Ca2(BO3)Cl (P21/c) by r2SCAN meta-GGA => elastic tensor component C46 -9.0 GPa
YAg2SbS4 (P2/m) by r2SCAN meta-GGA => elastic tensor component C11 73.7 GPa, elastic tensor component C12 50.9 GPa, elastic tensor component C13 55.9 GPa, elastic tensor component C22 129 GPa, elastic tensor component C23 55.9 GPa, elastic tensor component C33 115 GPa
V2CrAl (P4/mmm) by r2SCAN meta-GGA => elastic tensor component C11 223 GPa, elastic tensor component C12 77.4 GPa, elastic tensor component C13 71.4 GPa, elastic tensor component C33 197 GPa, elastic tensor component C44 106 GPa, elastic tensor component C66 108 GPa
ZnScInO4 (Imma) by r2SCAN meta-GGA => elastic tensor component C11 270 GPa, elastic tensor component C12 95.0 GPa, elastic tensor component C13 117 GPa, elastic tensor component C22 263 GPa, elastic tensor component C23 128 GPa, elastic tensor component C33 228 GPa
AgZnTe2 (I-42d) by r²SCAN+rVV10 => elastic tensor component C11 54.2 GPa, elastic tensor component C12 52.5 GPa, elastic tensor component C13 46.9 GPa, elastic tensor component C33 53.4 GPa, elastic tensor component C44 7.2 GPa, elastic tensor component C66 14.8 GPa
Pr3ReO8 (P2_1/c) by r2SCAN meta-GGA => elastic tensor component C11 200 GPa, elastic tensor component C12 108 GPa, elastic tensor component C13 86.3 GPa, elastic tensor component C22 257 GPa, elastic tensor component C23 108 GPa, elastic tensor component C33 221 GPa
Ba8SrPt4 (C2/m) by r2SCAN meta-GGA => elastic tensor component C44 10.6 GPa, elastic tensor component C55 5.5 GPa, elastic tensor component C66 8.5 GPa, elastic tensor component C15 1.6 GPa, elastic tensor component C25 3.0 GPa, elastic tensor component C35 -0.4 GPa
BaTe2 (C2/m) by r²SCAN+rVV10 (remark: elastically unstable) => elastic tensor component C44 17.8 GPa, elastic tensor component C55 4.5 GPa, elastic tensor component C66 -19.0 GPa, elastic tensor component C15 -2.1 GPa, elastic tensor component C25 -2.1 GPa, elastic tensor component C35 -7.7 GPa
BeGeAsP (I2_12_12_1) by r2SCAN meta-GGA => elastic tensor component C44 77.0 GPa, elastic tensor component C55 77.2 GPa, elastic tensor component C66 78.5 GPa
Bi3W2SbO12 (P1) by r2SCAN meta-GGA => elastic tensor component C11 144 GPa, elastic tensor component C12 0.8 GPa, elastic tensor component C13 53.2 GPa, elastic tensor component C22 109 GPa, elastic tensor component C23 26.5 GPa, elastic tensor component C33 90.4 GPa
Ca5Al6O14 (Cmc2_1) by r2SCAN meta-GGA => elastic tensor component C44 56.6 GPa, elastic tensor component C55 24.9 GPa, elastic tensor component C66 47.3 GPa
TaNbVW (F-43m) by r2SCAN meta-GGA => elastic tensor component C11 311 GPa, elastic tensor component C12 134 GPa, elastic tensor component C44 67.8 GPa
Ca2Pd2Ag3 (C2/m) by r2SCAN meta-GGA => elastic tensor component C46 7.7 GPa
Ca3Pt3Ge (C2/m) by r2SCAN meta-GGA => elastic tensor component C46 5.6 GPa
trirutile MgTa2O6 by r2SCAN meta-GGA => elastic tensor component C11 262 GPa, elastic tensor component C12 166 GPa, elastic tensor component C13 124 GPa, elastic tensor component C33 416 GPa, elastic tensor component C44 94.3 GPa, elastic tensor component C66 197 GPa
AgBi2ScS5 (Cmc2_1) by r2SCAN meta-GGA => elastic tensor component C44 16.5 GPa, elastic tensor component C55 6.3 GPa, elastic tensor component C66 24.7 GPa